Crystal & Space group & System & Functional & Result \\
\hline
monoclinic Gd₂MoO₆ & C2/c, no. 15 & - & HSE06, on the structure from r²SCAN+U & electronic contribution to the dielectric constant 4.22 \\
orthorhombic Re₃Os₁₃ & Amm2, no. 38 & - & r²SCAN & density 22.18 g/cm^3; ΔE vs. competing phases 181 meV atom⁻¹; E_coh 7.90 eV atom⁻¹; DOS(E_F) 0.82 per eV per atom \\
monoclinic Bi₆TiO₈(PO₄)₂ & C2, no. 5 & wavelength: 589 & HSE06 with independent particles, at long wavelengths & long-wavelength refractive index (HSE06-IPA) 2.10; HSE06 independent-particle birefringence in the long-wavelength limit 0.056 \\
orthorhombic Y₂FeSbO₇ & Imma, no. 74 & - & HSE06 & calculated electronic band gap 3.39 eV \\
rhombohedral In₆Pb & R3̄, no. 148 & (101̄0) face & r²SCAN & surface energy per unit area 0.32 J/m2 \\
MgPt5Si & P4/mmm & - & the Boltzmann equation for a metal (r²SCAN, scaled by Ziman's formula, with PBEsol's spin-orbit correction) & ρ_ph(77 K) from Ziman's formula (r2SCAN, with any SOC correction) 4.07 μΩ-cm \\
triclinic Cu₂₃Ag₁₇ & P1, no. 1 & (001) face & r²SCAN & surface energy per unit area 1.10 J/m2 \\
CuMg2AlSe4 & I-42m & - & an optimally tuned hybrid (PBE-based, with a spin-orbit correction) & calculated E_g^dir − E_g (optimally tuned hybrid) 0.00 eV \\
cubic ordered Sr₀.₂₅Ca₀.₇₅O & Pm3̄m, no. 221 & - & Boltzmann equation in r²SCAN & average relative linewidth ⟨Γ/ω⟩ at 600 K from the r2SCAN phonon Boltzmann equation 8.27 % \\
Sr5V3O12Cl & P63/m & - & r²SCAN & r2SCAN phonon thermal conductivity in the a direction at 300 K from Boltzmann transport theory 0.93 W m-1 K-1; κ_ph(300 K) parallel to b from the Peierls–Boltzmann equation at the r²SCAN level 0.93 W m-1 K-1; phonon thermal conductivity along the c axis at 300 K from r2SCAN Boltzmann transport calculations 1.15 W m-1 K-1; cutoff MFP giving half of the total lattice thermal conductivity at 300 K by the BTE with the r2SCAN meta-GGA 9.6 nm; κ_L (avg., isotopically pure, 300 K, r2SCAN-BTE) 1.01 W m-1 K-1; fractional four-phonon contribution to the inverse lifetime of heat-carrying phonons at 300 K from Boltzmann transport theory at the r2SCAN level 22.5 % \\
triclinic GaSiO₃ & P1, no. 1 & gap: HSE06, wavelength: 248, thickness: 500 & r²SCAN with independent particles and HSE06's gap & spread of the absorption onset energy E_onset between polarisations 0.92 eV; absorption coefficient at 248 nm 14.43 per μm; theoretical maximum solar cell efficiency for a film 500 nm thick 0.0 %; ε_∞ (IPA) 2.98; reciprocal dispersive power 32.3 \\
orthorhombic Y₂SO₆ & P2₁2₁2₁, no. 19 & - & Boltzmann equation in r²SCAN & relative coherence contribution to the lattice thermal conductivity at 300 K (BTE, r2SCAN) 8.75 %; r2SCAN Boltzmann-transport lattice thermal conductivity anisotropy (highest/lowest direction) at 300 K 1.16; minimum over directions of the r2SCAN lattice thermal conductivity (LTC) at 300 K 4.19 W m-1 K-1; average relative linewidth ⟨Γ/ω⟩ at 300 K from the r2SCAN phonon Boltzmann equation 1.77 %; average lattice thermal conductivity at 300 K from the Boltzmann transport equation with r2SCAN 4.59 W m-1 K-1 \\
tetragonal Cu₂MgBr₄ & I4̄2m, no. 121 & - & AMSET without the carriers' screening of phonons (r²SCAN's bands fitted to HSE06's, with spin-orbit coupling) & AMSET carrier mobility at an n-type doping level of 10¹⁹ cm⁻³ and T = 900 K 14 cm²/(V s) \\
monoclinic Sc₂Ti₂O₇ & C2/m, no. 12 & - & HSE06 & calculated smallest direct band-gap energy E_g,dir 5.57 eV \\
hexagonal Ti₅GaSb₃ & P6₃/mcm, no. 193 & - & the bands' velocities (r²SCAN, with PBEsol's spin-orbit correction) & r2SCAN plasma energy including any spin-orbit correction 1.84 eV \\
monoclinic CrFe₂As₆ & P2/m, no. 10 & (013) face & r²SCAN & surface energy per unit area 1.42 J/m2 \\